DFT results

formula  space group  system  method  remark  result
CaRhSi  P4/nmm  -  HSE  -  formation energy -1.0 eV per atom
Ti4C2AsSe  P-6m2  -  r²SCAN  -  resistivity from phonons at 300 K (in the basal plane) 28.62 μΩ cm; resistivity from phonons at 300 K (along c) 42.30 μΩ cm; electron-phonon coupling constant λ 0.350; electrons' mean free path at 300 K 5.967 nm
Pt3STeSe4  P1  -  SCAN+rVV10  -  formation energy -0.5 eV per atom
Hf3TiIr4  Imm2  ε_biax = -1.5% in the (100) plane  GGA-PBEsol  -  lowest optical phonon at the zone centre (negative if imaginary) 65.94 cm⁻¹
SrPb2S3  P-3m1  -  r²SCAN  -  volume 27 Å³ per atom
BeAg2SnSe4  I-4  -  GGA-PBEsol  -  hole mass (harmonic mean over directions) 0.183 m_e
Tl3PS3  R3m  -  GGA-PBEsol  doubtful  mean electronic relative permittivity 11.35; long-wavelength refractive index (mean over directions) 3.369
HfAg2In  Fm-3m  -  r²SCAN-L  -  volume 19 Å³ per atom